Calculated properties

SevenNet-0 (machine-learned potential) gives ordered Hf0.25Zr0.75C (Pm-3m) a mixing energy relative to ZrC and HfC in the Fm-3m structure of 0.861 meV per atom.